Simulation summary

- In2GaAlSe6 (P-6m2, hexagonal): PBE+D3(BJ) formation energy -0.50 eV per atom
- MgAl (R-3m): PBEsol density of states within about 0.2 eV of the Fermi level 0.418 states/eV per atom, mean Fermi velocity 11.58 10⁵ m/s
- Cd6S5Se (P3m1, trigonal): PBE formation energy -0.65 eV per atom
- AlGe2TaO6 (Fm-3m, cubic), at a pressure of 5 GPa: HSE06@PBE calculated smallest direct gap 3.173 eV
- BiRuFe2O6 (R3, rhombohedral), at a pressure of 5 GPa: PBE (remark: not the ground state) density of states within about 0.2 eV of the Fermi level 0.806 states/eV per atom, spin polarisation near the Fermi level -1.19 %, largest spin moment on one atom 3.808 μB
- InGaAl2N4 (P-42m, tetragonal), at a pressure of 2.5 GPa: PBE lattice constant a 4.576 Å, lattice constant c 4.570 Å, density 5.110 g/cm³, mean distance to the nearest neighbour 1.951 Å, shortest distance from In to its first shell of neighbours 2.120 Å, longest distance from In to its first shell of neighbours 2.120 Å
- Sr2ZrRuO6 (I4/m, tetragonal): PBE formation energy -2.55 eV per atom
- MgBi2TiO6 (R-3, rhombohedral), (0001)-plane biaxial strain: +3%, cell clamped out of plane: WC calculated smallest direct gap 2.609 eV
- MnTe (Fm-3m), spins alternating (111) planes: TPSS magnetic moment 0.00 μB per atom
- MoSTe (R3m): PBE+D3(BJ) calculated band gap 0.36 eV
- CuInSn2 (P-6m2, hexagonal): PBEsol (remark: doubtful) density of states within about 0.2 eV of the Fermi level 0.414 states/eV per atom
- CdCuS2 (P3m1, trigonal): PET-OMat-S (machine-learned potential) bulk modulus 62 GPa